DFT results

* the reaction Mo((CH3)3CN)2(N(CH3)2)2* → Mo((CH3)3CN)2(N(CH3)2)* + N(CH3)2* on Mo(110) precovered with 9.1 O per nm², 1.75 nm² cell: harmonic transition-state theory on optB88-vdW//rev-vdW-DF2 (remark: the same calculation in rev-vdW-DF2 missed its lab check on clean surfaces' barriers; the layer rearranges into a higher form than its reference, and a lower one may exist; the saddle has no imaginary mode on a rigid slab; may be too fast, as any rise to the separated fragments isn't counted) log₁₀ of the forward rate constant kf (s⁻¹) at 200 °C 11.1, log₁₀ of the forward rate constant kf (s⁻¹) at 300 °C 11.6, log₁₀ of the forward rate constant kf (s⁻¹) at 400 °C 11.9
* reaction Ru(PhEt)(chd)* → Ru(cyclo[CH2CHCHCHCHCH])(PhEt)* + H* on Ru(0001) precovered with 1.3 PhEt per nm², 1.59 nm² cell, PhEt: ethylbenzene, chd: 1,3-cyclohexadiene: harmonic transition-state theory on rev-vdW-DF2 (remark: this method missed its lab check on clean surfaces' barriers; may be too fast, as any rise to the separated fragments isn't counted) log₁₀ of the forward rate constant kf (s⁻¹) at 200 °C 6.3, log₁₀ of the forward rate constant kf (s⁻¹) at 300 °C 7.5, log₁₀ of the forward rate constant kf (s⁻¹) at 400 °C 8.3